KCuF2 [I41/amd, tetragonal] was studied in DFT (r2SCAN), where its E_form equals -2.0 eV atom⁻¹.